DFT results

1. L1₁-ordered CuPt (10-10), 4.7 Å film: BLYP density of electronic states g(E) within roughly 0.2 eV on either side of the Fermi level 0.821 states/eV per atom
2. monoclinic Ni3Se4: DFT (PBE) density of electronic states g(E) within roughly 0.2 eV on either side of the Fermi level 0.543 states/eV per atom